DFT results

Within HSE06-D3(BJ)//r²SCAN+rVV10, the reaction GaCl(g) → GaCl* (adsorption of a growth species) on GaN(10$\bar{1}$0) clean surface (surface supercell of 1.32 nm²) (remark: not checked against measurements) is found to have an adsorbate binding energy E$_{b}$ (negative if bound) of -2.21 eV.
Within ωB97M-V//ωB97X-D3(BJ), the electron-induced heterolytic cleavage CH$_{3}$Cl → CH$_{2}$Cl⁺ + H⁻ in the gas phase (remark: not checked against measurements) is found to have a thermodynamic energy threshold E$_{thr}$ at 0 K of 12.10 eV.
Within transition-state theory on r²SCAN+rVV10, the reaction Mo(CO)6 → MoC6O6(NH2)* (in which the surface's Si-N bond parts, with what it took from the surface in brackets) at a full inhibitor layer of benzotriazole (bound by benzotriazole + NH2* → C6H4N3* + NH3; 3.4 per nm²), less one molecule per cell, on amorphous Si$_{3}$N$_{4}$ with surface densities of 4.3 NH$_{2}$ and 4.3 NH per nm² (1.16 nm² slab cell, gas phase at 10 Pa) (remark: not checked against measurements; from a constrained structure, not a true saddle; its edge-sharing tetrahedra may be unusually reactive; one patch of a glass that a learned potential made; the slab has a lower form; with estimated vibrations) is found to have a log10 A (s⁻¹), reaction from the adsorbed state, 250 °C of 12.2 and a log k (base 10, k in s⁻¹) for the surface reaction from the adsorbed state at 250 °C of -22.9.
BN_ads → B_ads + N_ads on the (211) surface of rhodium was studied in RPBE//rev-vdW-DF2 (remark: not checked against measurements), where its ΔE of reaction with adsorbates at infinite separation equals 0.03 eV.